DFT results

CH6N6O5 (P-1) by r2SCAN+rVV10 -> B_0 28 GPa
Na3Pa3UN8 (R-3m) by r2SCAN shifted to the HSE06 gap + spin-orbit coupling -> n(0) 2.39, electronic dielectric constant 5.72, refractive index at a wavelength of 589 nm 2.51, long-wavelength birefringence 0.486, birefringence (λ = 589 nm) 0.558, Abbe number V_d 15
MoNiRu (Cmcm) by r²SCAN -> Mo–Ni nearest-neighbor distance 2.58 Å, shortest Ni–Ni bond length 2.58 Å, Mo–Ru nearest-neighbor distance 2.61 Å
Ba2Pd4CuSb3 (P-4m2) by r²SCAN -> unscreened intraband plasma energy 3.89 eV, minimum unscreened ħω_p over polarizations 2.95 eV, lowest plasmon frequency 11.85 eV, plasmonic figure of merit −ε′/ε″ at 633 nm 0.10, fraction of incident sunlight absorbed by an opaque specimen 48 %, daylight transmittance of a 10 nm film 43 %
HfZrZn4 (F-43m) by r²SCAN -> net magnetization 0.36 μB per atom
NbW4 (C2/m) by r²SCAN -> electric field gradient (EFG) V_zz at niobium nuclei 3.25 ×10²¹ V/m², EFG asymmetry (Nb) 0.22, abs(C_Q) for Nb 25.1 MHz, position of the highest-frequency peak in the niobium NQR spectrum 4.17 MHz
C18H16N2S3 (C2/c) by r2SCAN+rVV10 shifted to the HSE06 gap -> real part of the refractive index for E ∥ b at 589 nm 1.87, refractive index at 47° from [001] at a wavelength of 589 nm 1.88, index of refraction at 26° to the a-axis for a wavelength of 589 nm 2.05
Ta4Nb3Fe (P4/mmm) by r²SCAN -> volume-normalized absorption cross section of a small nanosphere in water (400–700 nm) 15 μm²/μm³, volume-normalized absorption cross section of a small nanosphere in water (700–1350 nm) 4.0 μm²/μm³
LaTi2Co2 (I4/mmm) by r²SCAN -> mean La Bader volume 22.0 Å³, mean Ti Bader volume 12.0 Å³, mean Co Bader volume 21.0 Å³
(HBr)2(HI) (Cmc21) by r2SCAN+rVV10 -> calculated band gap E_g 3.95 eV
Y2MgF8 (C2/m) by r²SCAN -> electron DOS effective mass 0.74 m0, conduction band effective density of states N_c at 300 K 1.6e+19 cm^-3, CB1–CB2 separation 0.12 eV, effective mass (holes) 8.9 m0, hole DOS effective mass 19 m0, VB effective density of states at 300 K 2.1e+21 cm^-3
TaVF6 (R-3m) by r2SCAN+U shifted to the HSE06 gap -> calculated excess of the optical onset over the energy gap 0.21 eV, direct absorption onset at α = 10 μm⁻¹ 2.31 eV, 589 nm absorption coefficient due to k-conserving transitions 0.00 per μm, theoretical maximum power conversion efficiency of a 0.5 μm thick solar cell from direct absorption 4.6 %
NaYZrS4 (P2/m) by r²SCAN -> m_h* (∥ b) 0.45 m0, hole mass along the a-axis 0.63 m0, m_h* (⊥ ab plane) 8.3 m0
RbCeScCl6 (C2/c) by r2SCAN+U -> VB effective density of states at 300 K 2.2e+20 cm^-3, separation of the two highest valence bands in the VBM spin channel 0.00 eV
TiTeS (C2/m) by r2SCAN+rVV10 -> atomic volume 24.5 A^3/atom
TlFe2Se2 (Cmcm) by r²SCAN -> mean Tl Bader volume 28.7 Å³, mean Fe Bader volume 13.0 Å³, mean Se Bader volume 27.2 Å³
MoMnP2 (P63/mmc) by r²SCAN -> modulus of elasticity in shear 113 GPa, Young's modulus of elasticity 271 GPa, Poisson's coefficient ν 0.19, density 6.34 g/cm³, K 143 GPa, universal anisotropic index 0.66
CaSc3Pd8 (R3m) by r²SCAN -> partial DOS of Ca 3d states at E_F per eV and Ca atom 0.21, partial DOS of Sc 3d states at E_F per eV and Sc atom 0.67, partial DOS of Pd 4d states at E_F per eV and Pd atom 0.29
Ni2Ge (dinickel germanide) (P63/mmc) by r²SCAN -> electronic DOS at the Fermi energy 0.60 per eV per atom
ZrSnPo (P4/nmm) by r2SCAN+rVV10 -> Zr 4d PDOS per atom integrated over occupied states 3.1, band center ε_4d − E_F of occupied Zr states -2.56 eV, Sn 5s PDOS per atom integrated over occupied states 1.3, band center ε_5s − E_F of occupied Sn states -7.96 eV, Sn 5p PDOS per atom integrated over occupied states 2.8, band center ε_5p − E_F of occupied Sn states -3.47 eV
Ti2GeO6 (Ibam) by r2SCAN shifted to the HSE06 gap -> direct absorption onset at α = 1 μm⁻¹ 5.84 eV, calculated excess of the optical onset over the energy gap 0.17 eV, direct absorption onset at α = 10 μm⁻¹ 5.91 eV, 589 nm absorption coefficient due to k-conserving transitions 0.00 per μm, theoretical maximum power conversion efficiency of a 0.5 μm thick solar cell from direct absorption 0.0 %
Y6ZnIn2 (P-62m) by r²SCAN -> single-crystal elastic constant C11 98.7 GPa, single-crystal elastic constant C12 32.7 GPa, single-crystal elastic constant C13 40.0 GPa, single-crystal elastic constant C33 79.2 GPa, single-crystal elastic constant C44 43.8 GPa
CuAu6 (P4/mmm) by r²SCAN -> shortest Au–Au bond length 2.80 Å, Cu–Au nearest-neighbor distance 2.81 Å
Pt6InGa (P4/mmm) by r²SCAN -> Fermi-level DOS including spin-orbit effects 0.70 per eV per atom
TaNb2Ru5B2 (P4/mbm) by r²SCAN -> CIE L* 80, a* coordinate in CIELAB color space -1, colour coordinate b* 0.00, chroma in the CIE L*a*b* colour space 1
C6H10EuN3O11P2 (C2/c) by r2SCAN+rVV10 -> single-crystal elastic constant C44 12.2 GPa, single-crystal elastic constant C55 20.9 GPa, single-crystal elastic constant C66 4.2 GPa, single-crystal elastic constant C15 -15.7 GPa, single-crystal elastic constant C25 4.3 GPa, single-crystal elastic constant C35 -6.2 GPa
Sr2PdPt4Si3 (P-4m2) by r²SCAN -> Drude plasma frequency 4.46 eV, rms band velocity at the Fermi level 5.37 ×10⁵ m/s, product of electrical resistivity ρ and carrier mean free path λ 13.7 ×10⁻¹⁶ Ω m², smallest principal plasma frequency 2.99 eV, max. plasma freq. 5.04 eV, resistivity scaling figure of merit ρλ for the best axis 11.1 ×10⁻¹⁶ Ω m²
URu3B2 (P6/mmm) by r²SCAN -> abs(C_Q) for B 0.083 MHz, position of the highest-frequency peak in the boron NQR spectrum 0.041 MHz
CuSnSeF (P4/nmm) by r²SCAN -> E_form -0.98 eV/atom
Y2Pd5Sn2 (P4/mmm) by r²SCAN -> volume-normalized absorption cross section of a small nanosphere in water (400–700 nm) 19 μm²/μm³, volume-normalized absorption cross section of a small nanosphere in water (700–1350 nm) 4.0 μm²/μm³
YScPt2 (P21/m) by r²SCAN -> ε_1 at 633 nm -6.8, imaginary relative permittivity (2nk) at 633 nm 18
AgAuCl6 (C2/m) by r2SCAN + spin-orbit coupling -> valence-band spin splitting 0.00 meV, VB spin-splitting coefficient α 0.00 eV Å, conduction-band spin splitting Δ_c 0.00 meV, conduction-band spin-splitting coefficient α 0.00 eV Å